First-principles data

Task: estimate the PBEsol result for Na3LiSe2 [P-4m2].
Answer: conduction-band effective mass 0.24 m_e

Q: What does r2SCAN give for Ca1 O4 Zn3 [P-43m, No. 215]?
A: The conduction-band effective mass is 0.27 m_e.

Task: estimate the PBEsol+D3(BJ) result for Mg2Be4S3Se3 [P3m1].
Answer: conduction-band effective mass 0.61 m_e

Q: What does PBEsol give for Ga1 La1 Se1 Te1 [Pmc21, No. 26] (remark: doubtful: the gap is so narrow that the bands may be inverted)?
A: The conduction-band effective mass is 0.47 m_e.